Task: estimate the r2SCAN+rVV10 result for Ge2LaNi2Ti (space group P-3m1, no. 164).
Answer: DOS within ~0.2 eV of EF 0.596 states/eV per atom

Task: estimate the r2SCAN+D3(BJ)-ATM result for a neutral S-on-Al antisite defect in AlCaCu2S4 (space group I-42m, no. 121) (32-atom supercell, referenced to the pure elements) (remark: doubtful: it includes the strain energy of another functional's geometry).
Answer: defect formation energy 4.87 eV

Task: estimate the DFT-r2SCAN result for a Pb substitutional on Sn in K2O6SnTi (space group P4mm, no. 99) (1 out of 4) (remark: doubtful).
Answer: DOS within ~0.4 eV of EF 0.370 states/eV per atom and net spin magnetisation per cell 7.999 μ_B

Q: What does DFT-PBEsol give for a Hf substitutional on Y in cubic Laves phase Co2Y (1 out of 8)?
A: The DOS within ~0.4 eV of EF is 1.268 states/eV per atom, the spin polarization near the Fermi level is -38.09 %, the net spin magnetisation per cell is 10.2 μ_B and the maximum local spin moment is 0.804 μ_B.

Task: estimate the DFT-HSE06 result for Ta4ReMo2Ir (space group Pmmm) (remark: doubtful: the cell and its end members may not have kept one structure).
Answer: mixing enthalpy with respect to Pmmm Ta4Mo3Ir and Pmmm Ta4Re3Ir -55.68 meV/atom

Q: What does PET-MAD-S 1.6 (machine-learned potential) give for a Se substitutional on Te in GeSc2Te (space group R3m, no. 160) (1 out of 7)?
A: The substitution energy E_sub is -0.67 eV.

Q: What does HISS give for Co3Ga2SnGe (space group C2/c)?
A: The total magnetic moment per atom is 0.39 μB per atom.

Q: What does DFT-PBEsol give for Ca4Pd4As3P (space group Fmm2)?
A: The formation energy is -0.98 eV/atom.

Q: What does r2SCAN+rVV10 give for a Mg substitutional on Si in CdI2-type S2Si (with 11.1% magnesium)?
A: The cell parameter a is 3.289 Å, the c-axis lattice parameter is 5.944 Å, the ⟨dNN⟩ (dopant site, 6-fold coordination) is 2.495 Å and the volume change per atom is 1.335 %.

Task: estimate the rev-vdW-DF2 result for AlCu3Ga2Te6 (space group P31m, no. 157).
Answer: average volume per atom 28.7 Å^3/atom

Q: What does DFT-PBEsol give for a (100)-oriented slab of Hf4Se (approx. thickness 8 Å, Ti instead of the outermost Hf)?
A: The DOS within ~0.2 eV of EF is 1.087 states/eV per atom and the spin polarization near the Fermi level is -11.07 %.

Task: estimate the optB88-vdW result for a C2Mn2Sr(100) slab (space group I4/mmm, no. 139) (d_slab = 7.1 Å).
Answer: DOS within ~0.2 eV of EF 0.777 states/eV per atom, spin polarization near the Fermi level -32.46 % and maximum local spin moment 2.208 μ_B